DFT results

Compound & Space group & System & Functional & Remark & Result \\
\hline
BaPb3S4 & Cmmm & - & PET-OMat-S (machine-learned potential) & without LO-TO splitting & ω$_{max}$(Γ) 241 cm^-1 \\
TiSTe & P3m1, #156 & +3.6% biaxial strain in the (0001) plane, other dimensions held & LDA & - & D(E) averaged from about 0.2 eV below to about 0.2 eV above E$_F$ 0.515 states/eV per atom \\
C4H5N3O2 & P1 & +2% uniaxial strain along [010], other dimensions held & rVV10 & - & calculated E$_g$ (direct) 2.032 eV \\
CuRhI$_6$ & C2/m, #12 & - & r2SCAN+D3(BJ) & - & avg. NN distance at the Rh site (6 neighbors) 2.667 Å \\
La$_2$PdNiSn$_2$ & P$\bar{6}$m2, #187 & - & HSE06 & without LO-TO splitting & ω$_{max}$(Γ) 181 cm^-1 \\
IrRh$_5$Al$_8$ & P2/m, #10 & -0.75% biaxial strain in the (001) plane & PET-OMat-S (machine-learned potential) & - & strain-induced change in total energy 1.244 meV atom⁻¹; average in-plane normal stress (+ tensile, − compressive) -1.830 GPa \\
Cd$_2$Au$_2$AsSb & P3m1, #156 & - & HSE06 & - & D(E) averaged from about 0.2 eV below to about 0.2 eV above E$_F$ 0.235 states/eV per atom \\
Zr$_2$Si$_3$C$_2$Ge$_3$ & R3m, #160 & - & r2SCAN & - & atomic volume 18.1 Å3/atom \\
ZrSnS$_3$Se & Cm, #8 & - & r2SCAN+D3(BJ) & - & E$_{form}$ -1.10 eV atom⁻¹ \\
orpiment (As$_2$S$_3$) & - & -3.6% uniaxial strain along [001], other dimensions held & r2SCAN+D3(BJ) & - & orientationally averaged effective hole mass (harmonic average) 1.163 m_0; strain-induced change in total energy 10.48 meV atom⁻¹; axial stress under uniaxial loading (tensile positive) -3.969 GPa \\
LaMnSb2 & P4/nmm & - & r2SCAN & - & D(E) averaged from about 0.2 eV below to about 0.2 eV above E$_F$ 0.754 states/eV per atom; largest local spin magnetic moment μ$_{spin}$ 4.046 μ_B \\
CaAl$_2$Te$_4$ & I422, #97 & - & MS2 & - & calculated VBM–CBM gap 1.73 eV \\